Simulation summary

rev-vdW-DF2 predicts that digallium tritelluride (Fmm2, No. 42) has a density of states within about 0.2 eV of the Fermi energy of 0.473 states/eV per atom.